Compound	Space group	Theory	VB1–VB2 splitting [eV]
Br5 In1 Rb4	#79	r2SCAN+rVV10	1.60
Fr1 Rb2 Sb1	#225	r2SCAN+rVV10	0.00